{"compound": "HfMoS2Te2", "space_group": "P3m1", "method": "DFT (r2SCAN)", "density of states within about 0.4 eV of the Fermi level [states/eV per atom]": 0.371}
{"compound": "C14 HfAl2", "system": "neutral Hf_Al (site 1 of 2), 36-site supercell", "method": "AM05", "density of states within about 0.4 eV of the Fermi level [states/eV per atom]": 0.491}
{"compound": "Al2B2PN3", "space_group": "No. 187", "method": "rVV10", "density of states within about 0.4 eV of the Fermi level [states/eV per atom]": 0.090}
{"compound": "ordered AgAl0.75Ga0.25OSe", "space_group": "No. 160", "method": "PBE+D3(BJ)", "remark": "doubtful", "density of states within about 0.4 eV of the Fermi level [states/eV per atom]": 0.239}
{"compound": "NiSbS", "space_group": "P213", "system": "neutral Sb-on-S antisite, 24-atom cell", "method": "DFT (PBEsol)", "density of states within about 0.4 eV of the Fermi level [states/eV per atom]": 0.424}
{"compound": "AlCu", "space_group": "No. 166", "system": "Mn_Cu, 1 of 16 replaced", "method": "DFT (LDA)", "density of states within about 0.4 eV of the Fermi level [states/eV per atom]": 0.359, "spin polarisation near the Fermi level [%]": -6.05, "net spin moment of the cell [μB]": 1.913, "largest spin moment on one atom [μB]": 1.948}
{"compound": "Co2ZrSi2", "space_group": "No. 139", "system": "Sb_Si, 1 of 10 replaced", "method": "DFT (PBEsol)", "density of states within about 0.4 eV of the Fermi level [states/eV per atom]": 0.615}
{"compound": "Hf2Si2PI", "space_group": "No. 99", "system": "neutral Vac_Si, 24-site supercell", "method": "DFT (PBEsol)", "density of states within about 0.4 eV of the Fermi level [states/eV per atom]": 0.321}